According to PBEsol+SOC, Ga2 Os1 Ti1 (space group F-43m, no. 216) has a density of states within about 0.2 eV of the Fermi level of 0.175 states/eV per atom and a mean Fermi velocity of 2.376 10⁵ m/s.
At the DFT-r2SCAN level, Ge5Si (space group P3m1) (-0.8% uniaxial strain along [0001]) shows an energy relative to the unstrained cell of 0.794 meV/atom and a uniaxial stress, positive in tension of -1.320 GPa.
According to r²SCAN+SOC, Co1 N1 Sc3 (space group Pm-3m, no. 221) (remark: doubtful) has a net magnetic moment of 0.4 μB/atom.
According to DFT-r2SCAN, TiCoCuIn (space group F-43m) has a lowest optical phonon at the zone centre (negative if imaginary) of 122.9 cm⁻¹.